First-principles data

a-HfO2 (6.7 OH/nm²), reaction Hf(NMe2)4 → HfC8H24N4(H)* (in which the surface's O-H bond parts, with what it took from the surface in brackets; Hf(NMe2)4 = tetrakis(dimethylamido)hafnium) at a full inhibitor layer of pinacolborane (bound by HBpin + H* → BC6H12O2* + H2; 3.3 per nm²), less one molecule per cell,, 1.19 nm² surface unit cell by rev-vdW-DF2//r2SCAN+rVV10 (remark: not checked against measurements; one patch of a glass that a learned potential made) → ΔE, separated reactants → adsorbed products -0.26 eV